Calculated properties

- ZrO2 in the tetragonal P42/nmc phase with 6.25% cerium substitution on the cation sublattice, on a (111) polar-phase template at -2% epitaxial strain, in its own energetically favored orientation, one Zr30Ce2O64 quasirandom configuration: r2SCAN+rVV10 mean Bader charge on Ce atoms 2.42 e, mean Bader charge on Zr atoms 2.69 e, mean Bader charge on O atoms -1.34 e